DFT results

According to LAK on r²SCAN geometries, an O atom (bonded to 3 In; 2.48 Å from the defect) at an O vacancy holding two H (charge +2; as one H on metal and a hydroxyl; the missing O was bonded to 2 In and 1 Ga; nearest metals Ga at 1.8 Å, In at 2.4 Å, Zn at 2.9 Å, In at 3.0 Å and In at 3.7 Å) in amorphous InGaZnO4 cooled from the melt at 270 K/ps (remark: such values missed their lab check; a learned potential made the glass) has a quadrupole coupling C_Q of ¹⁷O of 4.87 MHz.